Calculations on chalcopyrite zinc tin phosphide with DFT-PBE yield a mean electron effective mass of 0.07 m_e.
Calculations on AlB₃N₄ (space group #187) (at 6 GPa) with DFT (LDA) yield a mean electron effective mass of 0.42 m_e.
Calculations on YSc2In3N6 (space group C2/m) (+1.5% biaxial strain in the (010) plane, other dimensions held) with DFT-PBEsol (remark: doubtful) yield a mean electron effective mass of 0.20 m_e.
With DFT-PBE, we obtain for cadmium zinc tungsten oxide (CdZnW₂O₈) (space group #3) (remark: doubtful) a mean electron effective mass of 1.96 m_e.
Calculations on sodium mercury arsenide (Na₄HgAs₂) (space group #166) with WC yield a mean electron effective mass of 0.17 m_e.
Calculations on NiPSe3 (space group R3) with r2SCAN+rVV10 yield a mean electron effective mass of 1.29 m_e.
With optB88-vdW, we obtain for Mo4SSe7 (space group P3m1) (+1.6% biaxial strain in the (0001) plane, other dimensions held) a mean electron effective mass of 0.70 m_e.
Calculations on Pb2ZrHfO6 (space group P4/mmm) with DFT (r2SCAN) (remark: doubtful) yield a mean electron effective mass of 0.29 m_e.
Calculations on W3MoSe8 (space group Pmm2) (+3.6% uniaxial strain along [010], other dimensions held) with GFN1-xTB (tight binding) yield a mean electron effective mass of 0.77 m_e.
With DFT-PBE, we obtain for Al₇As₄Sb₃ (space group #160) (-3% biaxial strain in the (0001) plane) a mean electron effective mass of 0.33 m_e.
With r2SCAN+rVV10, we obtain for Sb₄SeTe₅ (space group #8) a mean electron effective mass of 0.13 m_e.
With DFT (LDA), we obtain for Cd₃SeTe₂ (space group #44) (+2.4% shear strain between [010] and [100]) a mean electron effective mass of 0.05 m_e.